First-principles data

crystal & system & method & remark & result \\
\hline
Mn at the Σ3 symmetric tilt GB (coherent twin, plane (112), axis [1-10]) in bcc Mo & replacing Mo, 1.37 solute atoms per nm² & LDA & the functionals differ on the solute's moment & Mn impurity moment 1.93 μ_B \\
wurtzite-type Al0.75Sc0.25N containing Ti at 12.5% of cation sites and charge-balancing cation vacancies at 4.17% of cation sites & zero external stress, random alloy modelled by one Al28Sc12Ti6N48 SQS, no domain walls & r2SCAN+rVV10 & not checked against measurements; functionals disagree widely & piezoelectric constant e33 3.77 C/m2 \\
a-InGaO (In:Ga = 2:1) & O atom (bonded to 2 In and 1 Ga; 2.86 Å from the defect) at interstitial H (charge +1; as a hydroxyl; nearest metals Ga at 2.5 Å, Ga at 2.6 Å, In at 2.7 Å, In at 2.8 Å and In at 2.9 Å) & LAK on r2SCAN geometries & such values missed their lab check; a learned potential made the glass & ¹⁷O C_Q 4.91 MHz \\
W(110)/a-HfO2/W(110) MIM structure with 6.2 added oxygen atoms per nm² & model's only W atom bonded to eight W and one O in the electrode in a stack & PBEsol on r2SCAN geometries & atoms' shifts narrowly missed their lab check; one small model of the interface; the stack has a lower, rebuilt form & W 4f XPS chemical shift in the initial-state picture, measured from the mean line position inside the electrode 0.08 eV \\